Relaxed structures from a DFT study of an O vacancy near the interface of amorphous HfO2 on amorphous Al2O3

They can include metastable forms and reference structures, such as a clean host or a free molecule. Learned potentials proposed many of the starting structures, and made any amorphous part.

A periodic cell (Al104Hf80O315, charge +2), relaxed in HSE06:
499
Lattice="11 11 0 -11 11 0 0 0 23.3476" pbc="T T T"
O -3.752 7.582 0.001
Al 1.543 1.751 0.054
O 0.751 15.537 0.103
Al 3.277 18.163 0.069
O 0.796 4.519 0.199
Hf 0.014 17.568 0.195
Hf 0.07 6.543 0.257
Hf 1.251 9.513 0.278
Hf 4.702 13.236 0.376
O 3.805 5.487 0.548
O -8.591 11.243 0.525
O 2.45 11.195 0.474
Hf -6.22 13.284 0.503
O -1.292 14.077 0.511
Hf 1.228 20.576 0.451
O -1.331 3.05 0.589
O 7.116 7.202 0.648
O 3.694 16.45 0.555
Hf 8.191 12.77 0.778
Hf -2.808 12.876 0.794
Hf -6.419 9.955 0.997
Hf 4.537 9.99 0.972
O 1.747 7.633 1.146
Hf 8.064 8.894 1.068
Hf -2.844 9.049 1.071
O -0.988 8.153 1.184
O 1.728 18.627 1.17
O -0.941 19.224 1.163
O 4.437 7.83 1.337
O -6.541 7.758 1.362
O -3.611 5.373 1.461
O 8.607 10.931 1.467
O -2.393 11.024 1.458
O 1.008 12.962 1.613
O -3.546 15.93 1.583
O 1.077 1.998 1.764
O 6.329 9.797 1.81
Hf 5.377 5.835 1.873
O -4.65 9.781 1.851
O 5.066 14.692 1.902
Hf 5.245 16.72 1.91
O -0.837 5.607 1.979
O -6.576 12.111 2.042
O 4.422 12.096 1.96
O -5.926 14.75 1.994
O -0.848 16.625 2.005
Hf 0.067 14.779 2.118
Hf 0.087 3.796 2.216
O 0.808 9.938 2.248
O 0.849 20.909 2.41
O -7.61 9.903 2.582
O 3.36 9.912 2.579
O 7.074 12.729 2.605
O -3.969 12.765 2.581
Hf 2.301 11.707 2.684
Hf -8.607 11.738 2.811
O 1.647 15.428 3.011
O 1.618 4.484 3.124
Hf 2.913 7.972 3.056
Hf -0.335 8.435 3.143
Hf 2.874 18.986 3.096
Hf -2.577 5.333 3.231
O 8.45 9.008 3.168
O -2.541 9.098 3.184
Hf -0.361 19.341 3.171
O 3.924 6.263 3.346
Hf -2.557 16.262 3.295
Hf -3.636 10.925 3.404
Hf 7.423 10.863 3.352
O 3.877 17.283 3.407
O -1.482 3.546 3.535
O -4.441 6.491 3.497
O -1.445 14.482 3.523
O -4.367 17.47 3.509
Hf 5.266 13.575 3.635
O 1.156 7.279 3.695
Hf -5.678 13.648 3.713
O 1.165 18.185 3.725
O -1.594 6.982 4.125
O 3.442 12.782 4.065
O -3.932 4.008 4.238
O -7.474 12.814 4.187
O -1.583 17.952 4.209
O -3.886 14.978 4.35
O 1.194 11.852 4.375
O -2.047 11.616 4.48
O 8.955 11.606 4.489
O -9.718 11.895 4.469
O 4.488 15.21 4.513
Hf 2.546 16.115 4.601
Hf 2.646 5.151 4.674
Hf -3.538 7.96 4.719
O -6.461 15.223 4.685
Hf 7.477 7.936 4.771
O -4.64 9.776 4.768
O 6.419 9.787 4.78
O -7.787 8.576 4.946
O 3.259 8.573 4.91
O -0.269 9.194 4.985
Hf 8.37 13.56 5.024
O -0.259 20.184 4.981
Hf -2.603 13.549 5.079
O -4.524 12.557 5.16
O 6.418 12.642 5.176
Hf -5.254 5.569 5.474
Hf -0.276 11.131 5.475
Hf 10.764 11.144 5.472
O 1.797 14.479 5.518
O 1.929 3.512 5.618
O -3.243 6.059 5.706
Hf -5.288 16.585 5.691
O -5.271 7.571 5.82
O -3.268 17.077 5.823
O 5.771 7.62 5.887
O 1.315 6.05 6.042
Hf 2.561 12.585 5.995
Hf -0.483 7.157 6.052
Hf -6.367 9.261 6.057
Hf 4.631 9.302 6.05
O 4.136 11.272 6.107
Hf -8.371 12.633 6.145
O 1.306 17.039 6.093
Hf -0.535 18.187 6.127
O -0.703 2.113 6.182
O -0.95 5.089 6.151
O -2.442 8.603 6.219
O -6.835 11.244 6.169
O -0.727 13.115 6.237
O -0.966 16.084 6.164
O 8.598 8.606 6.27
O 3.804 5.948 6.448
O 3.835 16.682 6.527
O -9.602 11.027 6.822
O 1.372 11.003 6.775
O 4.167 13.774 6.759
O -2.872 3.203 6.882
Hf 0.626 4.12 7.033
O -2.916 14.174 6.952
Hf 0.601 15.062 7.021
O -6.656 13.775 7.096
Hf 5.595 12.326 7.195
O 0.892 8.211 7.286
Hf -5.372 12.21 7.262
O 0.876 19.213 7.312
O -4.776 4.999 7.38
O -1.135 10.638 7.397
O 9.864 10.709 7.395
Hf -2.617 5.121 7.473
Hf 7.879 9.921 7.547
O -4.754 15.988 7.545
Hf -2.599 16.119 7.521
Hf -3.083 9.82 7.588
O -3.303 11.807 7.569
O 7.668 11.911 7.58
Hf 2.535 6.998 7.671
O -5.131 10.055 7.747
O 5.845 10.202 7.692
Hf 2.457 17.921 7.675
O -1.43 6.924 7.827
O -7.304 8.588 7.834
O 1.584 13.367 7.829
O 1.617 2.416 7.876
O 3.691 8.75 7.86
O -1.444 17.895 7.905
Hf -1.58 1.814 8.087
Hf -1.636 12.848 8.132
Hf 4.491 15.251 8.103
Hf 0.59 9.939 8.31
O 1.893 16.003 8.284
O -0.931 3.8 8.44
O 1.5 5.346 8.4
Hf 0.606 20.984 8.352
O -0.957 14.865 8.492
O 3.942 11.948 8.75
O 5.811 13.733 8.728
Hf -6.072 15.012 8.736
O -7.126 11.706 8.825
O -4.995 13.293 9
O 4.144 5.892 9.323
O 8.304 9.39 9.35
O 4.062 16.989 9.279
O 0.061 0.801 9.419
O -2.598 9.196 9.361
Hf 4.301 10.059 9.439
O -0.092 11.842 9.377
O -2.606 5.465 9.537
Hf -6.713 9.768 9.456
O 2.079 10.44 9.642
Hf 2.104 12.601 9.621
O -2.753 16.508 9.578
O 3.198 3.518 9.718
Hf -8.751 12.687 9.679
Hf -1.526 7.284 9.835
O -8.889 10.154 9.753
O 3.339 14.392 9.751
O 1.765 18.052 9.759
O -0.156 19.705 9.81
O 2.26 7.344 9.861
O 0.004 8.681 9.872
Hf -1.738 18.408 9.882
O -2.052 2.129 10.036
O -2.198 13.273 10.039
O -5.137 8.335 10.092
O 5.745 8.648 10.059
Hf 2.174 5.245 10.285
Hf 2.262 16.157 10.302
O 5.855 11.244 10.424
Hf -1.391 4.021 10.53
O 0.844 3.73 10.584
O -5.233 10.806 10.573
Hf 5.14 13.256 10.576
O 0.685 14.991 10.627
Hf -1.563 15.182 10.622
Hf 4.46 7.243 10.812
O -5.383 14.931 10.846
Hf -6.204 6.872 10.936
Hf -5.402 12.806 10.936
O -0.409 5.988 10.972
O -7.441 8.565 11.048
O 5.401 15.257 10.994
Hf -3.701 9.539 11.063
Hf 7.172 9.841 11.056
Hf 1.44 19.618 11.116
O 3.56 9.07 11.169
O -0.773 17.196 11.173
Hf 1.478 8.975 11.31
Hf -0.885 11.938 11.298
O 3.497 12.366 11.263
Hf -0.692 0.864 11.38
O -7.271 12.554 11.416
O -2.83 19.032 11.416
O -2.523 7.808 11.483
O 1.35 1.436 11.626
O 1.115 12.588 11.6
O -2.804 11.277 11.741
O 3.166 6.055 11.946
O 6.02 6.577 12.009
O -0.081 10.175 12.035
O 8.377 11.371 12.007
O 3.178 16.979 11.999
O -0.001 20.969 12.028
O -0.795 2.751 12.137
O -2.756 4.344 12.091
Al -4.48 4.609 12.227
O -4.7 6.416 12.202
O -0.988 13.812 12.163
Al -4.707 15.836 12.165
Al 0.913 3.154 12.293
Al 0.701 14.329 12.277
O -2.924 15.598 12.27
O 6.21 13.29 12.578
Al -0.173 6.259 12.728
O 1.074 7.536 12.713
Al 2.551 12.288 12.756
O -4.561 12.977 12.752
Al 7.364 7.5 12.918
O 6.687 9.26 12.942
Al -8.267 12.193 12.885
Al -0.422 17.439 12.908
O 1.097 18.489 12.877
Al -3.336 7.265 13
O -3.951 9.019 13.005
O 0.797 4.805 13.055
O 2.039 10.491 13.167
Al 7.789 12.582 13.15
O 0.442 15.896 13.2
Al -2.93 12.259 13.333
O 2.114 14.042 13.331
O -8.882 10.509 13.431
O 2.116 2.787 13.609
O -1.812 6.252 13.559
Al 2.669 6.742 13.566
Al 2.706 17.661 13.626
O -1.211 11.73 13.651
O 4.029 11.801 13.725
O -2.031 17.898 13.698
Al 0.383 21.31 13.73
O -0.32 0.911 13.758
Al 0.288 10.658 13.83
O -6.783 11.564 13.812
O -7.342 8.163 13.946
O 3.499 8.311 13.913
O -4.812 15.45 13.921
O -4.349 4.545 14.01
Al -2.564 4.541 14
Al 5.434 12.688 14.114
Al -3.048 15.293 14.068
O -2.353 2.748 14.215
Al 3.493 10.095 14.242
O 4.213 5.957 14.349
Al -7.416 9.931 14.297
Al -5.383 12.476 14.261
O 6.858 11.638 14.407
O -2.503 13.683 14.376
O 6.622 7.384 14.636
Al -3.964 9.672 14.612
Al 6.742 9.846 14.612
O -3.947 11.423 14.577
O 4.402 16.895 14.6
Al 1.632 4.28 14.683
Al 1.42 15.123 14.689
O -4.09 7.242 14.778
O 0.832 12.204 14.833
Al -0.8 2.177 14.866
Al 4.829 7.559 14.904
Al -0.838 13.079 14.916
O 1.723 6.148 14.975
Al -5.949 7.524 14.969
O -5.612 9.477 15.122
O 1.923 16.866 15.079
O -0.152 9.609 15.19
Al -6.165 15.515 15.222
Al 5.402 15.63 15.215
O -0.169 20.565 15.213
O -0.032 3.752 15.321
O 5.101 9.596 15.264
O -0.238 14.744 15.349
O -5.888 13.666 15.438
O 5.141 13.848 15.435
O 8.191 9.26 15.456
O -2.694 16.131 15.645
Al -2.775 18.28 15.572
O -2.685 9.134 15.679
O -2.457 5.107 15.827
O 2.968 10.787 15.793
O 3.014 4.287 15.945
Al -2.692 7.283 15.963
O -7.88 10.1 15.994
Al 2.135 12.344 16.019
O 2.32 14.205 15.975
O 9.672 12.187 16.229
O -1.052 18.015 16.173
O -0.939 7.018 16.258
Al 9.313 10.382 16.29
O -1.386 12.156 16.331
Al -0.642 5.139 16.447
Al -1.608 10.37 16.403
Al -0.9 16.107 16.378
Al 0.162 8.4 16.455
Al -0.002 19.388 16.53
O 4.274 7.267 16.582
Al 2.484 6.202 16.716
O -6.366 7.786 16.701
Al -6.244 9.767 16.784
Al 2.048 17.182 16.833
O -5.289 15.822 16.861
O 5.903 15.982 16.915
Al 4.302 10.284 16.959
Al -8.087 11.501 17.019
O -8.845 12.979 17.002
O 1.667 7.838 17.173
O -6.257 11.605 17.174
Al -5.669 13.288 17.166
Al 5.484 13.352 17.158
Al -3.502 15.588 17.223
O 1.591 18.893 17.215
Al -3.335 4.623 17.328
O 0.914 5.332 17.284
O 7.242 13.829 17.285
O 0.568 16.43 17.337
O -3.627 18.119 17.281
O 5.277 11.689 17.387
O -3.916 13.698 17.358
O 7.991 10.957 17.506
Al 8.504 12.62 17.481
Al 2.471 3.616 17.631
O -3.473 7.149 17.586
O -0.56 9.642 17.625
Al -2.545 12.611 17.56
O -0.666 20.7 17.608
Al 5.645 7.561 17.667
O -2.953 10.895 17.701
O 2.463 12.546 17.724
Al 2.519 14.375 17.753
O -1.614 15.255 17.78
O 3.177 16.245 17.805
Al -5.153 7.641 17.943
O 5.509 9.279 17.905
O -1.26 4.337 17.97
O 3.212 5.354 18.236
O -5.232 9.385 18.208
O 2.95 10.044 18.196
O 4.369 14.201 18.333
O -8.435 10.389 18.42
O -6.713 14.101 18.418
Al 4.87 15.994 18.417
Al 4.922 4.978 18.502
Al 6.821 10.234 18.591
Al 2.135 8.607 18.676
Al 2.03 19.718 18.726
O 1.158 14.571 18.935
O 1.28 3.556 18.989
Al 0.253 5.036 18.997
Al -3.811 10.098 18.996
O -3.481 16.087 18.966
Al 0.098 16.06 19.044
O -1.901 1.98 19.067
O -3.284 5.034 19.056
O 5.455 6.617 19.122
O -1.895 13.065 19.1
Al -3.046 17.925 19.105
O -5.678 6.572 19.186
Al -0.253 10.346 19.224
Al 2.702 11.492 19.224
Al -0.381 21.403 19.226
O -1.284 17.747 19.317
Al -2.86 6.842 19.373
O 7.633 8.82 19.373
O 0.882 11.62 19.548
Al -2.257 14.843 19.497
Al -2.089 3.75 19.569
O -1.151 6.687 19.567
O 0.7 0.708 19.737
O 0.697 8.946 19.694
O 0.582 19.996 19.703
O -3.191 8.67 19.785
O 3.08 7.895 19.937
O -7.943 8.013 19.943
Al -8.545 11.338 19.916
O 1.125 17.285 19.891
O 1.16 6.203 19.993
O 6.679 11.411 20.015
O -4.237 11.406 20.157
O 2.768 13.006 20.237
Al 1.016 13.302 20.153
O -5.685 15.433 20.247
O 5.366 15.397 20.191
Al 0.879 2.464 20.297
O 9.327 10.699 20.341
O -1.541 10.817 20.309
Al -7.076 14.175 20.347
O -8.341 12.966 20.399
Al 3.977 14.224 20.391
Al -0.106 18.49 20.362
Al 0.08 7.505 20.493
O 3.768 10.64 20.522
Al 8.235 12.231 20.489
Al -2.716 12.343 20.522
O -0.804 15.251 20.476
O -0.6 3.934 20.579
Al 2.766 6.243 20.711
O -7.215 10.574 20.764
O 7.861 14.006 20.834
O -3.214 14.068 20.797
Al 2.666 17.362 20.766
Al 5.782 6.101 20.932
O -3.658 17.955 20.926
Al -5.315 6.011 20.962
O -3.671 6.728 21.031
Al 7.262 8.689 21.095
Al 4 8.868 21.099
O 3.002 15.582 21.091
O 2.993 4.483 21.167
Al -6.94 8.807 21.231
Al 5.294 11.26 21.204
Al -5.63 11.263 21.323
O 5.683 9.356 21.42
O -5.946 13.206 21.385
O 5.074 13.238 21.408
Al -3.682 8.455 21.576
O -5.253 9.314 21.556
Al 6.416 14.443 21.638
Al -4.66 14.49 21.595
O 4.372 6.949 21.68
O -6.676 6.962 21.695
O 0.487 13.461 21.852
O 0.546 2.378 22.084
Al 9.479 10.53 22.084
Al -1.374 10.732 22.054
O -0.171 18.875 22.055
O 0.097 8.075 22.19
O 8.498 11.979 22.273
O -2.399 12.131 22.276
Al -0.643 14.883 22.314
Al -0.599 3.825 22.45
O -4.716 5.035 22.415
O 1.994 6.352 22.411
O 8.295 9.268 22.417
O -2.481 9.464 22.449
O -4.599 16.096 22.358
O 1.942 17.401 22.407
O -1.532 5.496 22.673
O -1.588 16.47 22.727
O 3.178 8.968 22.762
O 0.171 10.991 22.793
O 0.014 21.677 22.802
Al 2.56 4.62 22.92
O -7.822 8.962 22.853
Al 2.493 15.58 22.866
O 5.21 11.351 22.985
Al -3.27 5.874 23.082
O -5.725 11.38 23.09
Al 1.363 12.576 23.22
O 2.847 13.819 23.167
Al 3.359 7.168 23.334
O -4.35 13.74 23.254
O 6.647 13.686 23.294
O -8.053 13.887 23.318
Al -3.239 16.681 23.323

A periodic cell (Al104Hf80O315, charge +1, net moment 1 μB), relaxed in HSE06:
499
Lattice="11 11 0 -11 11 0 0 0 23.3476" pbc="T T T"
Al 3.326 7.167 0.023
Al -3.205 16.745 0.002
Al 3.314 18.164 0.016
O 0.757 15.525 0.135
O 0.769 4.517 0.163
Hf 0.055 17.56 0.235
Hf 0.059 6.552 0.251
Hf 1.204 9.508 0.315
Hf 1.192 20.507 0.348
Hf 4.693 13.278 0.403
O -1.323 3.072 0.518
O 3.771 5.458 0.535
O -8.579 11.171 0.54
O 2.408 11.186 0.495
Hf -6.288 13.304 0.458
O -1.326 14.086 0.501
O 3.763 16.453 0.516
O -3.858 7.255 0.602
O 7.168 7.285 0.607
Hf -2.823 12.846 0.81
Hf 8.167 12.842 0.79
Hf -6.481 9.992 0.972
Hf 4.535 9.998 0.966
Hf -2.927 8.938 1.068
Hf 8.096 8.961 1.075
O -0.914 19.253 1.145
O 1.749 7.624 1.166
O -0.954 8.207 1.153
O 1.752 18.607 1.158
O -6.577 7.812 1.334
O 4.437 7.817 1.339
O -2.414 10.982 1.465
O 8.602 10.993 1.468
O -3.533 4.972 1.576
O 0.98 12.951 1.647
O -3.537 16 1.604
O 1.009 1.944 1.688
Hf -5.65 5.788 1.836
O -4.68 9.814 1.789
O 6.33 9.824 1.799
Hf 5.356 5.811 1.87
O 5.056 14.726 1.927
O -0.812 5.628 2.01
O -6.598 12.143 2.015
O 4.402 12.117 1.964
O -5.94 14.754 1.983
O -0.822 16.646 2.008
Hf 0.056 14.776 2.127
Hf 0.086 3.767 2.162
O 0.85 9.89 2.313
O 0.891 20.864 2.355
O 3.402 9.92 2.601
O 7.048 12.748 2.605
O -3.942 12.759 2.622
O -7.561 9.918 2.651
Hf 2.307 11.696 2.703
Hf -8.641 11.713 2.758
O 1.642 15.413 3.013
O 1.631 4.418 3.081
Hf 2.922 7.985 3.066
Hf -0.323 8.347 3.137
Hf 2.901 18.978 3.059
O -2.554 9.035 3.153
O 8.451 9.033 3.162
Hf -0.333 19.344 3.154
Hf -2.55 5.268 3.31
O 3.913 6.258 3.335
Hf -2.572 16.267 3.342
O 3.916 17.261 3.335
Hf -3.622 10.881 3.351
Hf 7.392 10.884 3.365
O -1.459 3.492 3.538
O -4.394 6.453 3.475
O -1.466 14.48 3.519
O -4.406 17.468 3.516
Hf 5.268 13.584 3.633
O 1.196 7.209 3.7
Hf -5.709 13.627 3.689
O 1.178 18.181 3.695
O 3.46 12.758 4.085
O -1.563 6.967 4.166
O -7.51 12.808 4.155
O -1.579 17.963 4.187
O -3.922 3.976 4.32
O -3.914 14.959 4.338
O 1.208 11.827 4.396
O -9.745 11.872 4.433
O -2.055 11.56 4.481
O 8.954 11.575 4.482
O 4.497 15.198 4.539
Hf 2.608 5.157 4.633
Hf 2.589 16.107 4.572
Hf -3.52 7.939 4.715
O -4.653 9.735 4.707
O -6.493 15.214 4.652
Hf 7.476 7.938 4.752
O 6.39 9.759 4.762
O 3.265 8.546 4.935
O -7.776 8.473 4.952
O -0.245 9.142 4.976
Hf -2.627 13.499 5.041
O -0.243 20.168 4.971
Hf 8.379 13.518 5.051
O -4.559 12.554 5.168
O 6.437 12.576 5.157
Hf -5.229 5.543 5.48
Hf -0.265 11.084 5.474
Hf 10.759 11.125 5.463
O 1.841 14.463 5.505
O 1.912 3.517 5.601
Hf -5.293 16.565 5.642
O -3.217 6.04 5.701
O -3.247 17.03 5.743
O -5.25 7.544 5.805
O 5.799 7.597 5.914
Hf -6.357 9.239 6.005
Hf 2.576 12.559 6.009
O 1.322 6.053 6.058
Hf -0.479 7.173 6.095
Hf 4.644 9.27 6.071
O -6.841 11.217 6.107
O 4.141 11.234 6.134
Hf -8.375 12.622 6.097
O -0.934 16.071 6.129
O 1.339 17.024 6.054
Hf -0.495 18.169 6.091
O -0.716 2.079 6.178
O -0.936 5.098 6.177
O -2.444 8.617 6.218
O -0.714 13.071 6.193
O 8.591 8.591 6.255
O 3.807 5.928 6.439
O 3.864 16.649 6.538
O -9.602 11.016 6.805
O 1.38 10.968 6.784
O 4.207 13.739 6.766
O -2.862 3.184 6.903
O -2.888 14.144 6.913
Hf 0.647 4.131 7.045
Hf 0.63 15.04 6.986
O -6.662 13.755 7.054
Hf -5.377 12.184 7.209
Hf 5.615 12.28 7.203
O 0.913 8.201 7.325
O 0.899 19.193 7.283
O -4.734 4.997 7.391
O -1.114 10.62 7.419
O 9.87 10.66 7.396
Hf -2.597 5.112 7.488
O -3.297 11.78 7.521
O -4.738 15.958 7.493
Hf -2.581 16.091 7.462
Hf -3.074 9.802 7.621
Hf 7.897 9.872 7.568
O 7.691 11.866 7.569
Hf 2.49 17.902 7.643
Hf 2.559 6.977 7.666
O -5.122 10.035 7.702
O 5.865 10.159 7.71
O 1.607 2.407 7.844
O -7.282 8.572 7.806
O 1.614 13.344 7.818
O -1.446 6.957 7.863
O 3.703 8.724 7.893
O -1.422 17.88 7.863
Hf -1.569 1.795 8.092
Hf -1.609 12.787 8.082
Hf 4.554 15.208 8.109
O 1.848 16.016 8.275
Hf 0.615 20.95 8.328
O -0.923 3.796 8.441
O 1.514 5.355 8.418
Hf 0.633 9.937 8.357
O -0.928 14.806 8.438
O -7.134 11.666 8.717
O 5.87 13.686 8.72
Hf -6.067 14.99 8.687
O 3.982 11.923 8.79
O -5.004 13.268 8.963
O 4.173 5.877 9.328
O 4.079 16.953 9.258
O 0.05 0.778 9.382
O -2.579 9.252 9.422
O 8.303 9.278 9.365
Hf -6.696 9.762 9.406
O -0.051 11.82 9.389
O -2.609 5.479 9.546
Hf 4.308 10.033 9.482
O -2.712 16.468 9.511
Hf -8.727 12.63 9.602
O 3.192 3.496 9.653
O -8.877 10.16 9.722
O 2.113 10.423 9.694
Hf 2.107 12.65 9.666
O 3.41 14.388 9.714
O 1.829 18.069 9.727
O -0.133 19.662 9.796
Hf -1.555 7.316 9.886
O 0.031 8.653 9.912
Hf -1.692 18.33 9.856
O -2.06 2.125 10.026
O 2.301 7.305 9.955
O -2.194 13.183 9.982
O -5.115 8.351 10.055
O 5.76 8.582 10.097
Hf 2.233 5.215 10.287
Hf 2.283 16.144 10.267
Hf -1.39 4.034 10.527
O -5.224 10.822 10.511
O 5.883 11.163 10.461
O 0.905 14.703 10.521
Hf -1.502 15.07 10.513
O 0.827 3.804 10.591
Hf 5.19 13.21 10.575
O -5.381 14.916 10.795
Hf -6.197 6.894 10.891
Hf 4.48 7.198 10.855
Hf -5.343 12.807 10.918
O -0.469 6.02 11.023
O -7.41 8.589 11.032
O 5.468 15.207 10.964
O -0.606 17.03 11.011
Hf -3.729 9.573 11.117
Hf 7.203 9.744 11.079
Hf 1.472 19.614 11.1
O 3.586 9.029 11.237
Hf -0.879 11.863 11.304
O 3.519 12.385 11.277
O -7.245 12.549 11.287
Hf -0.7 0.846 11.351
Hf 1.495 8.91 11.384
O 1.357 1.439 11.541
O -2.549 7.876 11.549
O -2.683 18.948 11.495
O 1.141 12.417 11.671
O -2.836 11.318 11.781
O 3.203 16.995 11.941
O 3.236 5.942 12.016
O 6.092 6.499 12.001
O 8.371 11.311 11.963
O -2.825 15.448 12.039
O 0.04 20.963 12.003
O -0.796 2.73 12.097
O -2.728 4.356 12.085
O -4.693 6.442 12.149
O -0.102 10.098 12.092
O -0.892 13.764 12.065
Al -4.555 15.754 12.067
Al 0.901 3.15 12.248
Al -4.446 4.654 12.187
Al 0.82 14.187 12.227
O 6.212 13.206 12.561
Al -8.233 12.179 12.749
Al -0.205 6.235 12.767
O 1.126 7.44 12.818
Al 2.605 12.182 12.779
O -4.54 13.098 12.757
Al -0.309 17.26 12.757
O 1.089 18.417 12.801
Al -3.582 18.368 12.941
Al -3.405 7.316 13.044
O 6.75 9.137 12.974
O 0.734 4.76 13.117
O -4.098 9.073 13.053
Al 7.792 12.526 13.12
O 0.603 15.78 13.082
O 2.048 10.38 13.209
O 2.202 13.935 13.339
O -8.855 10.548 13.375
Al -2.91 12.357 13.359
O 2.121 2.748 13.513
O -1.978 17.349 13.548
O -1.858 6.277 13.584
Al 2.747 6.578 13.637
O -6.694 11.604 13.629
Al 2.744 17.64 13.591
O -0.432 0.886 13.68
O 4.083 11.664 13.713
O -1.2 11.763 13.655
Al 0.404 21.347 13.709
Al 0.278 10.65 13.851
O -4.47 15.577 13.861
Al -2.568 4.533 14.008
O -4.348 4.565 13.962
O -7.464 8.228 14.002
O 3.529 8.174 13.993
Al -2.678 15.56 13.956
Al 5.447 12.626 14.105
O -2.4 2.721 14.177
Al -5.376 12.545 14.234
Al -7.388 10.043 14.329
Al 3.508 9.99 14.274
O -2.373 13.833 14.296
O 6.884 11.576 14.388
O 4.404 16.895 14.414
O 4.349 5.849 14.515
Al 6.772 9.806 14.615
O -3.975 11.483 14.573
Al 1.499 4.079 14.724
O 6.726 7.303 14.707
Al -4.154 9.719 14.7
Al 1.512 15.091 14.662
Al -0.855 2.142 14.846
O -4.202 7.29 14.785
O 0.864 12.189 14.833
Al -0.784 13.13 14.901
Al -6.093 7.546 15.008
Al 4.887 7.533 15.015
O 1.977 16.834 15.041
O 1.935 5.832 15.091
Al 5.377 15.645 15.139
O -0.218 9.637 15.215
Al -5.632 15.598 15.163
O -0.154 20.584 15.18
O -0.224 3.786 15.307
O -5.807 9.489 15.314
O 5.144 9.519 15.278
O -0.171 14.815 15.332
O 5.147 13.849 15.362
O 8.195 9.231 15.523
O -5.797 13.773 15.454
O -2.78 9.191 15.675
O -2.537 5.144 15.825
O 2.984 10.737 15.802
O -7.849 10.886 15.834
O -2.591 16.207 15.776
Al -2.817 18.309 15.834
Al -2.797 7.344 15.953
Al 2.167 12.315 16.027
O 2.368 14.171 15.971
O 2.362 3.214 16.055
O -1.034 7.081 16.246
O 9.616 12.186 16.223
Al -8.82 12.354 16.169
O -1.046 18.091 16.183
Al 9.314 10.392 16.322
O -1.333 12.222 16.318
Al -1.667 10.427 16.38
Al -0.773 16.187 16.413
Al -0.759 5.187 16.468
Al 0.053 8.459 16.512
Al 0.056 19.431 16.511
O -6.69 7.313 16.661
O 4.306 7.362 16.683
Al 2.291 6.261 16.822
Al 2.275 17.254 16.787
O -5.139 15.903 16.886
O 5.84 15.892 16.883
Al 4.325 10.302 16.984
Al -6.646 10.333 17.079
Al 5.486 13.409 17.112
O 1.634 18.925 17.147
O 1.616 7.916 17.163
Al -5.47 13.377 17.222
Al -3.389 4.657 17.331
O 5.272 11.74 17.25
O 7.243 13.845 17.302
Al -3.356 15.661 17.316
O 0.708 16.525 17.323
O 0.745 5.482 17.352
O -3.736 13.854 17.364
O -3.657 7.155 17.51
O -5.6 11.691 17.479
Al 8.503 12.647 17.515
O -3.635 18.202 17.451
O -0.628 9.706 17.641
O -2.952 11 17.629
O 8.016 10.969 17.569
Al -2.454 12.676 17.57
O -0.64 20.715 17.599
O 2.468 12.536 17.733
Al 2.587 3.423 17.83
Al -5.405 7.604 17.813
Al 5.624 7.643 17.8
O -8.364 12.586 17.83
Al 2.523 14.372 17.759
O 3.223 5.196 17.922
O -1.425 15.384 17.913
O 3.177 16.156 17.861
O -1.364 4.377 17.971
O -5.494 9.314 18.041
O 5.536 9.361 18.009
O -8.056 10.087 18.229
O 2.971 10.066 18.22
O 4.402 14.16 18.392
Al 4.877 15.97 18.442
Al 4.945 5.005 18.477
O -6.542 14.196 18.453
Al 2.115 8.661 18.695
Al 6.892 10.248 18.683
Al -4.173 10.316 18.669
Al 2.113 19.66 18.692
O 1.153 14.551 18.923
O 1.214 3.545 18.979
Al 0.181 5.024 19.038
O -3.387 16.139 19.049
Al 0.155 16.067 19.009
O -1.886 2.048 19.085
O -3.367 5.123 19.061
O -1.853 13.077 19.144
O -5.719 6.566 19.168
O 5.354 6.615 19.175
Al -0.304 10.38 19.249
Al 2.683 11.51 19.247
Al -2.986 17.982 19.244
Al -0.289 21.402 19.213
Al -2.992 6.995 19.274
Al -8.283 11.52 19.306
O -1.282 6.91 19.532
O -3.372 8.906 19.482
O 7.68 8.87 19.488
O -10.122 11.657 19.546
O -1.26 17.87 19.473
Al -2.163 3.838 19.577
O 0.858 11.637 19.554
Al -2.179 14.862 19.581
O 0.682 8.992 19.689
O 0.663 19.995 19.655
O 1.135 17.273 19.935
O 1.115 6.252 19.973
O -7.942 7.947 19.96
O 3.058 7.919 19.952
O 6.714 11.433 20.063
O -4.288 11.452 20.112
Al 1.029 2.319 20.232
Al 0.994 13.317 20.177
O 2.747 13.008 20.264
O 5.359 15.432 20.255
O -5.634 15.474 20.299
O -1.546 10.804 20.395
O 9.467 10.803 20.368
O -8.227 12.999 20.355
Al -7.003 14.232 20.421
Al 3.978 14.218 20.378
Al 0.004 18.556 20.439
Al 0.01 7.56 20.468
O 3.78 10.655 20.541
Al -2.727 12.3 20.533
Al 8.271 12.286 20.505
O -0.729 15.259 20.531
O -0.714 4.197 20.553
O -7.191 10.657 20.555
Al 2.694 6.317 20.79
O 7.844 14.039 20.836
Al 2.698 17.329 20.776
O -3.15 14.069 20.866
Al -5.276 6.096 20.968
Al 5.745 6.122 20.996
O -3.755 7.014 20.97
O -3.709 17.998 20.984
O 2.992 4.547 21.136
Al 3.991 8.897 21.136
O 2.993 15.551 21.105
Al 7.272 8.732 21.196
Al -3.75 8.755 21.187
Al -7.004 8.901 21.155
Al 5.296 11.308 21.232
Al -5.694 11.328 21.278
O 5.072 13.246 21.402
O -5.905 13.273 21.445
O 5.681 9.381 21.5
O -5.328 9.397 21.569
Al 6.394 14.494 21.62
O -6.668 6.979 21.713
O 4.335 6.983 21.72
Al -4.594 14.522 21.664
O 0.501 2.417 21.936
O 0.476 13.433 21.888
Al -1.462 10.649 22.137
Al 9.556 10.649 22.115
O 0.064 19.071 22.149
O 0.089 8.09 22.178
O -2.524 12.033 22.312
O 8.491 12.029 22.288
Al -0.625 14.889 22.337
Al -0.61 3.869 22.367
O -4.581 5.106 22.381
O 1.953 6.357 22.439
O -2.605 9.322 22.423
O 8.402 9.335 22.42
O -4.585 16.131 22.424
O 1.948 17.357 22.419
O -1.542 5.536 22.722
O -1.551 16.543 22.724
O -7.871 8.978 22.789
O 3.145 8.977 22.785
Al 2.521 4.579 22.91
O -10.914 10.946 22.878
O 0.077 10.962 22.876
Al 2.51 15.575 22.881
O 5.192 11.389 23.009
O -5.82 11.417 23.052
O 2.829 13.814 23.205
Al 1.38 1.576 23.301
Al -3.212 5.726 23.325
Al 1.341 12.574 23.257
O 6.622 13.73 23.277
O -8.152 13.82 23.25
O -4.363 13.756 23.32
